DFT results

compound  case  theory  remark  Bader charge of O (ground state) [e]  Bader charge of O (with the core hole, counting its charge) [e]
α-cristobalite SiO2(101) surface with 4.9 single silanol groups per nm²  surface O atom (bonded to Si, and to Zr of the adsorbate; level with the adsorbate-free surface's top heavy atom; one of 2 alike) beside the adsorbed product of the step O-H* + O-ZrCl3* → (O)2ZrCl2* + HCl (earlier: ZrCl4 binds at O-H and loses Cl as HCl), 0.61 nm⁻² coverage  r2SCAN on r2SCAN+rVV10 geometries  the product may have lower forms  -1.43  -0.82